At the CCSD(T)//ωB97X-D3(BJ) level, the InH2 + Cl channel of gas-phase InH2Cl dissociation (remark: not checked against measurements) shows a BDE at 0 K of 4.19 eV.
According to HSE06 on r2SCAN geometries, a Zn atom (bonded to 5 O; to 4 O without the defect; 3.28 Å from the defect) at interstitial H (charge -1; as H on metal; nearest metals In at 1.9 Å, In at 2.0 Å, Zn at 3.3 Å, Zn at 3.3 Å and Ga at 3.3 Å) in amorphous InGaZnO4 (remark: such values missed their lab check; a learned potential made the glass; usually not the lowest form at this charge) has a ⁶⁷Zn quadrupole coupling C_Q (eQV_zz/h) of -19.7 MHz.
According to a mean-field microkinetic model on r2SCAN+rVV10//rev-vdW-DF2 (worse than guessing on published processes), thermal ALD of Rh on Rh(111) from Rh(cod)Cp, then H2 (doses: 10 Pa for 2 s then 100 Pa for 10 s, with 5 s purges, cod: 1,5-cyclooctadiene) (remark: this model missed its lab check; the model has no sink for the precursor's carbon, so any that stays limits growth; the slab's lower magnetic state isn't used; no growth of Rh; that may be false, as this functional puts deposition too far uphill) has a net growth per cycle (GPC) of Rh at 100 °C of 0.00 atoms/nm².
At the DFT (r2SCAN) level, H interstitial in 3:1:2 (In:Ga:Zn) amorphous In-Ga-Zn oxide (charge 0, with H bonded to Zn at 1.92 Å, In at 1.97 Å, and 2.37 Å from the nearest O) (remark: a learned potential made the glass) shows a Bader charge of H of -0.22 e.
At the r2SCAN on r2SCAN+rVV10 geometries level, an N atom (in C11H24HfN3; bonded to 2 C and Hf; N-C 1.44 to 1.45 Å, N-Hf 2.01 Å) of reacted HfCp(NMe2)3 (turned into C11H24HfN3 (with H from the slab, on O)) on hydroxylated (001) face of anatase-phase TiO2 bearing 4.7 terminal OH groups per square nanometer (coverage 0.78 per nm²) (remark: the real surface's full reconstruction is left out; other products may be lower) shows a net Bader charge of the nitrogen atom in the ground state of -1.27 e, a QTAIM charge of N in the presence of the core hole, including the hole's charge of -1.19 e and an adsorbate Bader electron gain in the core-hole state (overstates charge transfer) of 0.10.
According to DFT (r2SCAN), Al at the Σ13 (510)[001] symmetric tilt grain boundary in fcc Cu (one solute atom per 0.98 nm²) (remark: this method missed its lab check) has an impurity segregation energy from substitutional solution in bulk copper, energetically most favourable site (negative if bound) of -0.18 eV.
At the r2SCAN-D4/SMD//B3LYP-D4 level, SiF(OH)2(CH3) + HF → CH4 + SiF2(OH)2 (in water) (undissociated molecules at 1 mol/L in pure water, no explicit solvent) (remark: checked against only a few measurements; the continuum hydrates HF too weakly) shows a Gibbs free energy of reaction at 25 °C of -130.4 kJ mol⁻¹.
According to LAK on r2SCAN geometries, an In atom (bonded to 5 O; 3.41 Å from the defect) at interstitial H (charge -1; as H on metal; nearest metals Ga at 1.7 Å, Zn at 2.0 Å, Zn at 2.4 Å, Zn at 2.8 Å and Zn at 3.2 Å) in amorphous In-Ga-Zn-O (In:Ga:Zn = 2:1:3) (remark: such values missed their lab check, which had only other elements; a learned potential made the glass; usually not the lowest form at this charge) has a ¹¹⁵In C_Q of 205 MHz.
At the G0W0@r2SCAN on r2SCAN+rVV10 geometries level, w-AlN (stress-free) (remark: the same calculation in HSE06 missed its lab check) shows a calculated E_gap of 6.4 eV.
At the r2SCAN+rVV10 level, AlMe2(OiPr) adsorbed on bare cubic TaN(100), distorted (coverage 0.65 per nm², intact) (remark: the thin slab distorts; the surface is metastable, as it has a lower form) shows an E_def(surface) of 0.46 eV, a deformation energy of the adsorbate of 1.11 eV, an interaction energy of adsorbate and substrate frozen in their adsorbed geometries of -4.97 eV and a change in nonlocal dispersion energy on adsorption of -0.66 eV.
According to DFT (r2SCAN), an O atom (neighbours Zn at 1.98 Å (which has 5 O), In at 2.13 Å (4 O), In at 2.16 Å (6 O), In at 2.22 Å (6 O); 2.96 Å from the defect) at an O vacancy (charge 0; the missing O was bonded to 2 In, 1 Ga and 1 Zn; nearest metals Ga at 1.3 Å, In at 2.0 Å, In at 2.4 Å, Zn at 2.5 Å and In at 3.5 Å) in amorphous In-Ga-Zn oxide (In:Ga:Zn = 4:1:1) (remark: such values missed their lab check; a learned potential made the glass) has a C_Q(¹⁷O) of -1.74 MHz and an electric-field-gradient (EFG) asymmetry η of 0.41.
According to r2SCAN ΔSCF, a Ga atom (neighbours O at 1.86, 1.89, 1.91 and 2.04 Å; H at 1.81 Å; nearest metal In at 3.04 Å; 1.81 Å from the defect) at interstitial H (charge -1; as H on metal; nearest metals Ga at 1.8 Å, In at 2.0 Å, Zn at 2.4 Å, In at 2.5 Å and Ga at 2.8 Å) in amorphous In-Ga-Zn-O (In:Ga:Zn = 3:2:1) (remark: not checked against measurements; a learned potential made the glass; usually not the lowest form at this charge; includes a lasting rearrangement of the glass; without the cell's charged background, about 0.2 eV higher per unit of positive charge) has an EB(Ga 2p) − ⟨EB(Ga 2p, defect-free film)⟩ of -0.21 eV.
At the detailed balance with unit sticking on optB88-vdW//rev-vdW-DF2 level, MoCl4 adsorbed on the Mo/N-terminated (001) surface of β-Mo2N (remark: the same calculation in rev-vdW-DF2 missed its lab check on binding energies) shows a log10 of the thermal desorption rate constant k_des in s⁻¹ at 200 °C of -44.2, a log10 of the thermal desorption rate constant k_des in s⁻¹ at 300 °C of -33.3 and a log10 of the thermal desorption rate constant k_des in s⁻¹ at 400 °C of -25.6.
At the rev-vdW-DF2 level, a 5-atom tin nucleus on the surface of monolayer WSe2 (unreacted with the surface) (remark: the same calculation in r2SCAN+rVV10 missed its lab check) shows an energy of the heaped or upright form less the flat-lying form of -0.84 eV.
At the transition-state theory on r2SCAN+rVV10 level, the reaction [C5H7O2]* + HfCp2Me2 → Me* + [C5H7O2]Hf(C5H5)2Me (HfCp2Me2 = bis(cyclopentadienyl)dimethylhafnium) at a full inhibitor layer of acetylacetone (enol) (bound by Hacac + NH2* → C5H7O2* + NH3; 3.4 per nm²), less one molecule per cell, on NH2/NH-terminated amorphous Si3N4 (4.3 NH2/nm², 4.3 NH/nm²) (1.16 nm² cell, gas at 10 Pa) (remark: not checked against measurements; from a constrained structure, not a true saddle; its edge-sharing tetrahedra may be unusually reactive; one patch of a glass that a learned potential made; the final products' energy is unknown; the slab has a lower form; with estimated vibrations) shows a log10(r_net / s⁻¹) per site at 150 °C, competing reactions neglected of -47.3, a log10(r_net / s⁻¹) per site at 250 °C, competing reactions neglected of -38.9 and a log10(r_net / s⁻¹) per site at 350 °C, competing reactions neglected of -33.1.
At the PBE0-D3(BJ)/SMD//B3LYP-D4 with 12 explicit outer waters level, the aqueous half-reaction [Mn(H2O)6]³⁺ + e⁻ ⇌ [Mn(H2O)6]²⁺ (remark: the method's mean absolute error on like measurements is 0.19 V) shows a standard reduction potential vs. SHE of 1.53 V.
At the non-spin-polarized r2SCAN+rVV10//rev-vdW-DF2 in VASP level, the reaction NH* → H* + N* on tetragonal MoSi2(112) (remark: the same calculation in rev-vdW-DF2 missed its lab check; these minima needn't be the lowest) shows a forward activation energy from the local minimum immediately preceding the transition state of 1.372 eV and a transition-state energy relative to the local minimum just after it on the reaction path of 0.665 eV.
According to optB88-vdW//rev-vdW-DF2, the elementary step cyclo[C(CHCH)CHCHCHCH]* + O* -> cyclo[C(CHC)CHCHCHCH]* + OH* on the Co(0001) surface (remark: not checked against measurements) has a ΔE_rxn (species adsorbed separately) of 0.27 eV.
According to DFT (r2SCAN), the complex formed by an interstitial H atom and Hf incorporated on the Si sublattice in α-quartz SiO2 [No. 154] (charge -1, C1 symmetry, local vibrational mode: the 2nd highest of 4) has a harmonic vibrational frequency of 1375 1/cm and a harmonic wavenumber for a supercell of 72 lattice sites with single-k-point sampling of 1402 1/cm.
At the HSE06 on r2SCAN geometries level, an O vacancy (charge +1; the missing O was bonded to 2 In and 2 Zn; nearest metals In at 2.0 Å, Zn at 2.3 Å, Zn at 2.5 Å, In at 2.7 Å and Zn at 3.2 Å) in amorphous indium-zinc oxide (1:2 In:Zn) (remark: not checked against measurements; a learned potential made the glass; it may ionize in a larger cell; this form is never the stable one in HSE06) shows a standard deviation of the full EPR spectrum due to In, Ga and H hyperfine splittings of 222.1 mT, a standard deviation of the full EPR spectrum due to In, Ga and H hyperfine splittings excluding the largest-contributing nucleus of 11.2 mT and a PR_spin (fraction of cell, ≈160 atoms) of 0.058.
At the BEEF-vdW on rev-vdW-DF2 geometries level, an ordered monolayer of the phosphonic acid C18H39O3P (R-PO(OH)2 → RPO3H* + H*, R = octadecyl, H* on a surface anion) on alpha-phase Al2O3 with a clean exposed (0001) plane (2.56 molecules per nm², 1 per cell) (remark: this kind of calculation missed its lab check; such changes were mostly too negative; protons moved, so the layer isn't quite the equation's product; includes a rearrangement of the surface) shows a work function shift ΔΦ on coating (vacuum-level step, excluding band bending) of -0.24 eV.
At the r2SCAN+rVV10 level, a free-standing (100) film of 3 cation layers cut from body-centred tetragonal (P42/mnm) ZnO (indexed on a 5.5 × 5.5 × 3.3 Å cell, bare) (remark: not checked against measurements; the k-mesh can miss a band edge) shows an ionization energy averaged over both surfaces of 5.74 eV, an electron affinity averaged over both surfaces of 4.23 eV and a calculated E_gap (counting any surface states) of 1.5 eV.
According to PBE0-D3(BJ)//ωB97X-D3(BJ), the gas-phase ion-pair formation e⁻ + Ir(acac)(CO)2 → Ir(acac)(CO)⁻ + CO⁺ + e⁻ (acac: acetylacetonato) (remark: not checked against measurements) has a thermodynamic threshold (T = 0 K) of 15.51 eV.
According to DFT (PBEsol), B2 ScCu [Pm-3m] (r2SCAN structure) has an average carrier speed at the Fermi level of 5.28 ×10⁵ m/s.